Calculated properties

Q: What does RPBE ΔSCF on r2SCAN+rVV10 geometries give for a surface Mo atom (bonded to 10 Mo, and to O and C of the adsorbate; 0.1 Å above the adsorbate-free surface's top heavy atom; one of 3 alike) beside intact adsorbed W(CO)6 on clean Mo(110) (coverage 0.89 per nm²) (remark: its lab check passed, but had no case like this; partly dissociated, with a bond stretched by over 18%)?
A: The molybdenum 3d5/2 electron binding energy below the Fermi level after calibration against a single experimental peak is 227.96 eV and the ΔBE(Mo 3d5/2) vs. the substrate peak is 0.06 eV.